Computed values

Calculations on ordered In0.5Al0.5Cl2 (Pnma) with HSEsol yield a magnetic moment of 0.0 μB per atom. With r²SCAN, we obtain for Ta2NbO3 (P4/mmm) a magnetic moment of 0.0 μB per atom. With r²SCAN, we obtain for WNiBe (Imma) a magnetic moment of 0.0 μB per atom. With r²SCAN+rVV10, we obtain for BeCO3 (P4122) a magnetic moment of 0.0 μB per atom. Calculations on Ba8MgMn2Pd8Zn (P2/m) with r²SCAN+rVV10 yield a magnetic moment of 0.0 μB per atom. With r²SCAN, we obtain for Pb7BiTe8 (Fm-3m) a magnetic moment of 0.0 μB per atom. Calculations on Tl2TiO3 (Pnma) with r²SCAN yield a magnetic moment of 0.0 μB per atom. Calculations on LiGdHg22Cd8S32 (P1) with r²SCAN+rVV10 (remark: the magnetic order is undecided) yield a magnetic moment of 0.1 μB per atom. Calculations on Nb4N5 (P-3m1) with r²SCAN yield a magnetic moment of 0.0 μB per atom. With r²SCAN+rVV10, we obtain for Ir2SiTe3 (P2_1) a magnetic moment of 0.0 μB per atom. Calculations on BaAg2GeS4 (I-42m) with r²SCAN yield a magnetic moment of 0.0 μB per atom. Calculations on Ba11Au12Bi12 (P6_322) with r²SCAN yield a magnetic moment of 0.0 μB per atom. With r²SCAN, we obtain for Ac2Al9 (I4/mmm) a magnetic moment of 0.0 μB per atom. Calculations on W5Mo2Ge2 (I4/mmm) with r²SCAN yield a magnetic moment of 0.0 μB per atom. With r²SCAN, we obtain for Ba8SnO6 (Amm2) a magnetic moment of 0.0 μB per atom. Calculations on Ag4Cd2Al3 (R-3m) with GGA-PBEsol yield a magnetic moment of 0.0 μB per atom.